{"compound": "hexagonal manganese monogermanide", "space_group": "P6/mmm", "method": "PBEsol+DMFT", "long-time d-shell moment in the paramagnet (maximum over sites) [μB]": 1.816, "maximum short-time (τ = 0) d-shell moment [μB]": 2.546}
{"compound": "triclinic Ag3SbF12", "space_group": "P-1", "system": "neutral fluorine-site vacancy (site 4 of 6), 32-atom cell", "method": "r2SCAN", "calculated largest gap near EF [eV]": 1.600, "calculated E_gap (HOMO-LUMO) [eV]": 0.168}
{"compound": "tetragonal Ta3W4Mo intermetallic", "space_group": "P4/mmm", "system": "(110) slab, 4.5 Å film", "method": "HSE06", "density of states N(E) averaged over approximately EF ± 0.2 eV [states/eV per atom]": 1.025}
{"compound": "trigonal Mo2S2SeTe", "space_group": "P3m1", "system": "arsenic replacing selenium, 1 in 4", "method": "rVV10", "calculated E_gap (HOMO-LUMO) [eV]": 0.000}
{"compound": "rhombohedral palladium germanide Pd3Ge4(11-20) slab", "space_group": "R-3m", "system": "9.8 Å film", "method": "HSE06", "vacuum work function [eV]": 4.66}
{"compound": "AgBSe2", "space_group": "P1", "system": "Br substituting for Se (site 2 of 4), 1 in 16", "method": "HSE06", "remark": "doubtful: it includes the strain energy of another functional's geometry", "substitution energy [eV]": 1.69}
{"compound": "tetragonal zinc monoselenide(001) slab", "space_group": "P4_2/mnm", "system": "12.0 Å film", "method": "HSE06", "ionization energy [eV]": 6.34, "experimental value": "ZnSe (F-43m): ionisation energy 6.82 eV (vacuum-cleaved surface)"}
{"compound": "rhombohedral CaTlSCl", "space_group": "R3m", "method": "r2SCAN+rVV10", "hole eff. mass (directional harmonic avg.) [m₀]": 0.706, "VRH shear modulus G [GPa]": 14.06, "Hill Young's modulus EH [GPa]": 36.07, "elastic modulus C11 [GPa]": 55.31, "elastic modulus C12 [GPa]": 20.03}
{"compound": "Y5Sb3", "space_group": "P63/mcm", "system": "Pb substituting for Sb, 1 in 12", "method": "HSE06", "remark": "doubtful: it includes the strain energy of another functional's geometry", "substitution energy [eV]": 1.03}
{"compound": "monoclinic iridium palladium silicide IrPdSi2", "space_group": "P2_1/m", "method": "r2SCAN", "lowest zone-centre optic mode frequency (negative when imaginary) [1/cm]": 88.06}
{"compound": "cubic uranium dodecaboride(001) slab", "space_group": "Fm-3m", "system": "7.4 Å film", "method": "r2SCAN", "surface energy σ [J m-2]": 4.12}
{"compound": "tetragonal CaTi2Ir3 intermetallic", "space_group": "P4/mmm", "method": "r2SCAN+SOC", "remark": "doubtful: it includes the strain energy of another functional's geometry", "heat of formation [eV/atom]": -0.80}
{"compound": "trigonal indium aluminum antimonide InAl5Sb6", "space_group": "P3m1", "system": "neutral aluminum-site vacancy (site 1 of 5), 48-atom cell", "method": "r2SCAN", "mean outward relaxation of the nearest neighbours around the defect [Å]": -0.159, "greatest distance moved by any host atom [Å]": 0.181}
{"compound": "hcp metallic lithium", "space_group": "P6_3/mmc", "method": "r2SCAN", "density of states N(E) averaged over approximately EF ± 0.4 eV [states/eV per atom]": 0.447}
{"compound": "monoclinic barium indium lead phosphide Ba2InPbP", "space_group": "P2_1/m", "method": "PBEsol", "volume [A^3/atom]": 35.8}
{"compound": "monoclinic SnGe4C", "space_group": "Cm", "method": "r2SCAN", "density of states N(E) averaged over approximately EF ± 0.2 eV [states/eV per atom]": 0.090}
{"compound": "orthorhombic Zn2Ga3Al3 intermetallic", "space_group": "Immm", "system": "(010) slab, 9.9 Å film", "method": "r2SCAN", "vacuum work function [eV]": 4.48}
{"compound": "hexagonal NbCo2 intermetallic", "space_group": "P6_3/mmc", "system": "(10-10) slab, 12.2 Å film", "method": "r2SCAN", "total magnetic moment per atom [μB/atom]": 1.26}
{"compound": "cubic cesium rubidium niobium nitride CsRbNb2N4", "space_group": "F-43m", "method": "HSEsol", "volume [A^3/atom]": 21.2}
{"compound": "Cs2Rb2HgBi2", "space_group": "R-3m", "method": "GW (G0W0 from r2SCAN)", "calculated largest gap near EF [eV]": 1.091, "calculated E_gap (HOMO-LUMO) [eV]": 1.091}
{"compound": "rhombohedral barium gold silicide Ba2AuSi(11-20) slab", "space_group": "R3m", "system": "6.7 Å film", "method": "r2SCAN", "average distance from each atom to its closest neighbor [Å]": 2.881, "slab thickness between the outermost nuclei [Å]": 4.697, "shortest interatomic distance [Å]": 2.479}
{"compound": "Hf3Fe2In3", "space_group": "P31m", "system": "Ga substituting for In, 1 in 9", "method": "HSE06", "substitution energy [eV]": -0.36}
{"compound": "orthorhombic hafnium tungsten silicide HfWSi", "space_group": "Pnma", "system": "bismuth replacing silicon, 1 in 8", "method": "r2SCAN+rVV10", "remark": "doubtful: it includes the strain energy of another functional's geometry", "substitution energy [eV]": 3.84}
{"compound": "hexagonal Ta4Al3 intermetallic", "space_group": "P6/mmm", "method": "optB88-vdW", "density of states N(E) averaged over approximately EF ± 0.4 eV [states/eV per atom]": 0.753}